Simulation summary

Rb1 Se6 Th2 (Immm, orthorhombic); r2SCAN+rVV10; shear modulus G 24.6 GPa; Young modulus 62.2 GPa; Poisson's coefficient ν 0.26; calculated density 6.42 g/cm³; bulk modulus (K) 40.3 GPa; elastic anisotropy (universal index) 1.2
Y2Ni5B4 (C2/m); DFT (r2SCAN); average Bader volume per Y atom 14.4 Å³; average Bader volume per Ni atom 13.0 Å³; average Bader volume per B atom 8.9 Å³